Simulation summary

[r2SCAN+rVV10] C18H20Cd2N10O12 in P-1: modulus of elasticity in shear = 10.9 GPa, elastic modulus (E) = 29.1 GPa, Poisson's coefficient ν = 0.33, mass per unit volume = 2.26 g/cm^3, K = 23.4 GPa, universal elastic anisotropy index = 3.8